{"compound": "bare W(110) substrate", "system": "ordered monolayer of the thiol C6H6S (R-SH → RS* + ½ H2, R = phenyl), packing density 3.54 molecules/nm², 1 per supercell", "method": "BEEF-vdW on rev-vdW-DF2 geometries", "remark": "this kind of calculation missed its lab check; such changes were mostly too negative", "work function shift relative to the uncoated surface [eV]": -1.33}
{"compound": "pristine m-ZrO2(-111)", "system": "ordered monolayer of the amine C12H27N (R-NH2 → RNH2*, R = dodecyl), packing density 4.51 molecules/nm², 2 per supercell", "method": "optB88-vdW on rev-vdW-DF2 geometries", "remark": "this kind of calculation missed its lab check; such changes were mostly too negative", "work function shift ΔΦ on coating (vacuum-level step, excluding band bending) [eV]": -2.39}
{"compound": "bare Cu2O(111)", "system": "ordered monolayer of the alcohol C10H5F17O (R-OH → RO* + H*, R = 1H,1H,2H,2H-perfluorodecyl, H* on a surface anion), 2.15 molecules per nm², 2 per cell", "method": "rev-vdW-DF2", "remark": "this kind of calculation missed its lab check; such changes were mostly too negative; a non-stoichiometric surface may be more stable; protons moved, so the layer isn't quite the equation's product; includes a rearrangement of the surface", "work function shift ΔΦ on coating (vacuum-level step, excluding band bending) [eV]": -1.01}
{"compound": "bare anatase TiO2(101)", "system": "ordered monolayer of the sulfonic acid C6H6O3S (R-SO3H → RSO3* + H*, R = phenyl, H* on a surface anion), 2.58 molecules per nm², 1 per cell", "method": "r²SCAN+rVV10 on rev-vdW-DF2 geometries", "remark": "this kind of calculation missed its lab check; such changes were mostly too negative", "work function shift ΔΦ on coating (vacuum-level step, excluding band bending) [eV]": -1.48}
{"compound": "pristine m-HfO2(-111)", "system": "ordered monolayer of the sulfonic acid C18H38O3S (R-SO3H → RSO3* + H*, R = octadecyl, H* on a surface anion), packing density 2.29 molecules/nm², 1 per supercell", "method": "optB88-vdW on rev-vdW-DF2 geometries", "remark": "this kind of calculation missed its lab check; such changes were mostly too negative", "work function shift ΔΦ on coating (vacuum-level step, excluding band bending) [eV]": -1.31}
{"compound": "bare Cu(111) substrate", "system": "ordered monolayer of the carboxylic acid C7H5F9O2 (R-COOH → RCOO* + ½ H2, R = 1H,1H,2H,2H-perfluorohexyl), packing density 3.64 molecules/nm², 2 per supercell", "method": "optB88-vdW on rev-vdW-DF2 geometries", "remark": "this kind of calculation missed its lab check; such changes were mostly too negative; noisy by about 0.05 eV", "work function shift relative to the uncoated surface [eV]": 1.12}
{"compound": "pristine m-WO3(001)", "system": "ordered monolayer of the carboxylic acid C19H38O2 (R-COOH → RCOO* + H*, R = octadecyl, H* on a surface anion), packing density 1.84 molecules/nm², 1 per supercell", "method": "BEEF-vdW on rev-vdW-DF2 geometries", "remark": "this kind of calculation missed its lab check; such changes were mostly too negative; protons moved, so the layer isn't quite the equation's product", "work function shift ΔΦ on coating (vacuum-level step, excluding band bending) [eV]": -1.28}
{"compound": "hydroxylated α-Al2O3(0001), with 15.3 bridging OH per nm²", "system": "ordered monolayer of the aminosilane C16H21NSi (O-H* + R-SiMe2(NMe2) → O-SiMe2R* + HNMe2, R = biphenyl-4-yl), 2.04 molecules per nm², 2 per cell", "method": "optB88-vdW on rev-vdW-DF2 geometries", "remark": "this kind of calculation missed its lab check; such changes were mostly too negative", "work function shift ΔΦ on coating (vacuum-level step, excluding band bending) [eV]": 0.48}
{"compound": "hydroxylated α-quartz SiO2(0001) (9.7 geminal silanols/nm²)", "system": "ordered monolayer of the silanetriol C12H28O3Si (O-H* + R-Si(OH)3 → O-Si(OH)2R* + H2O, R = dodecyl), packing density 4.87 molecules/nm², 1 per supercell", "method": "r²SCAN+rVV10 on rev-vdW-DF2 geometries", "remark": "this kind of calculation missed its lab check; such changes were mostly too negative; the silanes aren't cross-linked; includes a rearrangement of the surface", "work function shift ΔΦ on coating (vacuum-level step, excluding band bending) [eV]": -1.51}
{"compound": "bare (100)-oriented TiN surface", "system": "ordered monolayer of the carboxylic acid C7H6O2 (R-COOH → RCOO* + ½ H2, R = phenyl), packing density 3.2 molecules/nm², 2 per supercell", "method": "BEEF-vdW on rev-vdW-DF2 geometries", "remark": "this kind of calculation missed its lab check; such changes were mostly too negative", "work function shift relative to the uncoated surface [eV]": 0.00}
{"compound": "β-Si3N4(0001) surface with 6.0 OH/nm² and 6.0 NH/nm²", "system": "ordered monolayer of the aminosilane C15H35NSi (O-H* + R-SiMe2(NMe2) → O-SiMe2R* + HNMe2, R = undecyl), packing density 2 molecules/nm², 1 per supercell", "method": "optB88-vdW on rev-vdW-DF2 geometries", "remark": "this kind of calculation missed its lab check; such changes were mostly too negative", "work function shift ΔΦ on coating (vacuum-level step, excluding band bending) [eV]": -1.01}
{"compound": "hydrogen-terminated germanium (100) 2×1 surface with one hydrogen atom on every dimer atom", "system": "ordered monolayer of the alkene C8H8 (Ge-H* + R-CH=CH2 → Ge-CH2CH2R*, R = phenyl), packing density 3.13 molecules/nm², 2 per supercell", "method": "r²SCAN+rVV10 on rev-vdW-DF2 geometries", "remark": "this kind of calculation missed its lab check; such changes were mostly too negative", "work function shift ΔΦ on coating (vacuum-level step, excluding band bending) [eV]": -0.50}
{"compound": "bare wurtzite ZnO(10-10)", "system": "ordered monolayer of the phosphonic acid C8H19O3P (R-PO(OH)2 → RPO3H* + H*, R = octyl, H* on a surface anion), 2.39 molecules per nm², 2 per cell", "method": "r²SCAN+rVV10 on rev-vdW-DF2 geometries", "remark": "this kind of calculation missed its lab check; such changes were mostly too negative; protons moved, so the layer isn't quite the equation's product", "work function shift ΔΦ on coating (vacuum-level step, excluding band bending) [eV]": -0.03}
{"compound": "bare Mo(110) substrate", "system": "ordered monolayer of the amine C6H7N (R-NH2 → RNH2*, R = phenyl), packing density 3.58 molecules/nm², 1 per supercell", "method": "optB88-vdW on rev-vdW-DF2 geometries", "remark": "this kind of calculation missed its lab check; such changes were mostly too negative; noisy by about 0.05 eV", "work function shift relative to the uncoated surface [eV]": -1.70}
{"compound": "bare Ru(0001)", "system": "ordered monolayer of the phosphonic acid C8H19O3P (R-PO(OH)2 → RPO3* + H2, R = octyl), 3.17 molecules per nm², 1 per cell", "method": "r²SCAN+rVV10 on rev-vdW-DF2 geometries", "remark": "this kind of calculation missed its lab check; such changes were mostly too negative", "work function shift relative to the uncoated surface [eV]": -0.90}
{"compound": "4H-SiC(0001), with one OH on each top Si atom", "system": "ordered monolayer of the silanetriol C18H40O3Si (O-H* + R-Si(OH)3 → O-Si(OH)2R* + H2O, R = octadecyl), packing density 3.49 molecules/nm², 2 per supercell", "method": "r²SCAN+rVV10 on rev-vdW-DF2 geometries", "remark": "this kind of calculation missed its lab check; on the hexagonally stacked one of this polytype's two terraces; such changes were mostly too negative; the silanes aren't cross-linked; a proton has passed between the heads, so the equation gives their average form", "work function shift ΔΦ on coating (vacuum-level step, excluding band bending) [eV]": 0.61}